When trimolybdenum silicide [No. 223] (Cr3Si prototype, [110] tensile loading, all other stresses zero) is calculated with r²SCAN, the transverse strain ε⊥ orthogonal to [001] and the load under an applied tensile strain of 1% is -0.4 %, the transverse strain ε⊥ orthogonal to [001] and the load under an applied tensile strain of 2.5% is -0.9 %, the transverse strain ε⊥ orthogonal to [001] and the load under an applied tensile strain of 5% is -1.8 %, the transverse strain ε⊥ orthogonal to [001] and the load under an applied tensile strain of 7.5% is -2.6 %, the transverse strain ε⊥ orthogonal to [001] and the load under an applied tensile strain of 10% is -3.4 % and the transverse strain ε⊥ orthogonal to [001] and the load under an applied tensile strain of 12.5% is -4.1 %.